Q: What does r²SCAN+rVV10 give for SrFrSb (space group P63/mmc)?
A: The magnetic moment is 0.0 μB/atom.

Task: estimate the r²SCAN result for ZrHf2 (space group Pmma).
Answer: magnetic moment 0.0 μB/atom

Q: What does r²SCAN give for Cu2CsF7 (space group Pmc21)?
A: The magnetic moment is 0.0 μB/atom.

Q: What does r²SCAN+U+rVV10 give for K3Fe2Cl9 (space group C2)?
A: The magnetic moment is 0.0 μB/atom.

Q: What does r²SCAN give for Co2Fe6Ti3Y (space group P3m1)?
A: The magnetic moment is 1.1 μB/atom.

Task: estimate the HSE result for BiCaK (space group P4/nmm).
Answer: magnetic moment 0.0 μB/atom

Task: estimate the r²SCAN result for Mn3CuKS4 (space group Cmme).
Answer: magnetic moment 1.7 μB/atom

Task: estimate the r²SCAN result for V2NH (space group I41/amd).
Answer: magnetic moment 0.0 μB/atom